DFT results

r2SCAN meta-GGA predicts that Ag2HgSiSeTe3 [No. 8] has a volume of 30.1 Å³ per atom.
r2SCAN meta-GGA predicts that Rh [No. 194] (ε_biax = -2% in the (0001) plane) (remark: doubtful) has a mean Fermi velocity of 4.544 10⁵ m/s.
DFT-LDA predicts that the calcium mercury silicide Ca2HgSi [No. 225] has a volume of 23.1 Å³ per atom.
r2SCAN+rVV10 gives MnHfF6 [R-3] (remark: doubtful: it relaxed to a cell whose proportions differ from the given one's by over 8%) a volume of 14.1 Å³ per atom.
SCAN gives the titanium copper gallium carbide Ti4CuGaC2 [No. 187] a theoretical band gap of 0.00 eV.
HSE06+D3 predicts that SO2Cl2 [No. 43] (remark: doubtful: it relaxed to a cell whose proportions differ from the given one's by over 8%; without LO-TO splitting) has a highest zone-center phonon of 1419 cm⁻¹.
HSE06 hybrid DFT predicts that the zinc tin sulfide ZnSnS2 [No. 12] has a volume of 20.9 Å³ per atom.
r2SCAN meta-GGA gives Ba2Ca4Sr3Mg3 intermetallic [No. 12] a mean distance from Ba to its 13 nearest neighbours of 4.015 Å and a mean distance from Ca to its 13 nearest neighbours of 3.973 Å.